DFT results

Formula & Symmetry & Method & Unit cell dimension a [angstrom] & Unit cell dimension c [angstrom] \\
\hline
CaFeSn$_{3}$ & No. 107 & r2SCAN & 4.781 & 10.84 \\